DFT results

At the r2SCAN+U level, monoclinic CuHgSe₂O₆ (No. 14) shows a quadrupole coupling size (Hg) of 236 MHz and a highest NQR line (Hg) of 121 MHz. According to r2SCAN, tetragonal Pt₉Hf₂Sc (No. 123) has a quadrupole coupling size (Hf) of 66.0 MHz and a highest NQR line (Hf) of 14.1 MHz. At the r2SCAN level, tetragonal IrRhNbTi (No. 119) shows a quadrupole coupling size (Ir) of 13.5 MHz and a highest NQR line (Ir) of 6.75 MHz. According to r2SCAN, CoRh6Ir (P4/mmm) has a quadrupole coupling size (Ir) of 54.1 MHz and a highest NQR line (Ir) of 27.0 MHz. At the r2SCAN level, BaSr2Pt7B2 (R-3m) shows a quadrupole coupling size (B) of 0.056 MHz and a highest NQR line (B) of 0.028 MHz. According to r2SCAN, VRhPdAu (P4mm) has a quadrupole coupling size (Au) of 61.6 MHz and a highest NQR line (Au) of 30.8 MHz. According to r2SCAN, hexagonal Ir₃PrB₂ (No. 191) has a quadrupole coupling size (B) of 0.131 MHz and a highest NQR line (B) of 0.066 MHz. According to r2SCAN+rVV10, monoclinic AuCsSe₂S (No. 15) has a quadrupole coupling size (Au) of 642 MHz and a highest NQR line (Au) of 321 MHz. At the r2SCAN level, cubic ZnMgCa₃ (No. 221) shows a quadrupole coupling size (Zn) of 6.54 MHz and a highest NQR line (Zn) of 1.96 MHz. According to r2SCAN, orthorhombic In₅PtIrLa (No. 44) has a quadrupole coupling size (Ir) of 95.4 MHz, a highest NQR line (Ir) of 48.5 MHz, a field gradient Vzz (Pt) of 5.02 ×10²¹ V/m² and a field gradient's asymmetry (Pt) of 0.21. At the r2SCAN level, tetragonal HgMgSi₂P₄ (No. 82) shows a quadrupole coupling size (Hg) of 110 MHz and a highest NQR line (Hg) of 54.8 MHz. At the r2SCAN level, tetragonal SnZn₂Ir₄Ti (No. 123) shows a quadrupole coupling size (Ir) of 223 MHz and a highest NQR line (Ir) of 112 MHz.